Simulation summary

compound	case	functional	remark	result
HCOOH* → CHOH* + O* step on iridium(111) carrying 2.5 preadsorbed N,N'-dimethylacetamidinate (Me-amd) ligands per nm²	1.61 nm² cell, Me-amd: N,N'-dimethylacetamidinate	r2SCAN+rVV10//rev-vdW-DF2	the same calculation in rev-vdW-DF2 missed its lab check on clean surfaces' barriers	activation barrier from the adsorbed reactant 0.85 eV; reverse activation barrier from the separately adsorbed products 0.56 eV
perovskite SrZrO3 with 1 Ca for Zr and 1 O vacancy in 8 formula units	lowest arrangement found, stress-free, space group P1, pseudocubic axes a ≤ b ≤ c, single domain at 0 K and fixed strain	r2SCAN+rVV10 with PBEsol's Born charges and ε∞	this method missed its lab check; the cell is polar, so this may be a frozen ferroelectric's response	lowest principal static permittivity 28.9; middle principal static permittivity 33.4; highest principal static permittivity 41.9
added Ta atom in a-In2O3	Fermi level at the middle of the band gap	r2SCAN+rVV10 on r2SCAN geometries	not checked against measurements; a learned potential made the glass; the cell was lower at charge +3 and +4, which isn't counted	most stable charge state 5 e
Si–O bond cleavage in Si(OH)3-OH by F⁻ in aqueous solution	1 extra explicit H2O, 1 M etchant, associative mechanism	PBE0-D3(BJ)/SMD//B3LYP-D4	this method missed its lab check; the change with temperature is unreliable; with so few waters the barrier may be far off	log10 of the Eyring rate per bond in s⁻¹ (80 °C, 1 mol/L of etchant) 3.6
transition state of the gas-phase protolysis Pt(MeCp)(CH3)3 + HBr → Pt(MeCp)(CH3)2Br + CH4	singlet channel, step 1 out of 2	ωB97X-D3(BJ)	-	Pt-C distance (bond that the reaction breaks) 2.25 Å; Pt-C Mayer bond order (bond that the reaction breaks) 0.59; H-Br distance (bond that the reaction breaks) 1.96 Å; H-Br Mayer bond order (bond that the reaction breaks) 0.41; Pt-Br distance (bond that the reaction forms) 3.49 Å; Pt-Br Mayer bond order (bond that the reaction forms) 0.12
non-crystalline In-Zn oxide of metal composition In:Zn = 2:1	O atom (neighbours Zn at 1.88 Å (which has 4 O), Zn at 2.01 Å (5 O), In at 2.12 Å (6 O); 2.95 Å from the defect) at an O vacancy (charge +2; the missing O was bonded to 2 In and 1 Zn; nearest metals In at 2.1 Å, Zn at 2.4 Å, In at 3.0 Å, Zn at 3.0 Å and In at 3.2 Å), 1 eV broadening, energies calibrated against the measured ZnO peak	LAK with a full core hole on r2SCAN geometries	not checked against measurements; a learned potential made the glass; includes a lasting rearrangement of the glass	peak cross-section of the O K-edge absorption (1st of 3 peaks) 0.94 Mb; peak cross-section of the O K-edge absorption (2nd of 3 peaks) 0.50 Mb; peak cross-section of the O K-edge absorption (3rd of 3 peaks) 0.48 Mb
non-crystalline In-Ga oxide of metal composition In:Ga = 1:2	O atom (bonded to 3 In and 1 Ga; 3.40 Å from the defect) at interstitial H (charge +1; as a hydroxyl; nearest metals Ga at 2.3 Å, In at 2.6 Å, In at 2.6 Å, Ga at 2.7 Å and Ga at 2.7 Å)	r²SCAN	not checked against measurements; a learned potential made the glass; without the cell's charged background, about 0.2 eV higher per unit of positive charge; with the core hole its sign may differ	initial-state O 1s binding-energy shift (relative to its element's mean in the defect-free film) 0.33 eV; initial-state O 1s binding-energy shift (relative to the same atom without the defect) 0.14 eV
bulk InP (F-43m) in which 3.12% of the indium sites are occupied by scandium (impurity density 6.1×10²⁰ cm⁻³)	periodic impurity array (q = 0), undoped r2SCAN+rVV10 latt. params., w/o SOC	HSE06 on r2SCAN geometries	not checked against measurements	number of free carriers per dopant in the host's bands 0.00; calculated band gap of the undoped host 1.393 eV; calculated gap between the doped cell's filled and empty bands (at the sampled k-points) 1.525 eV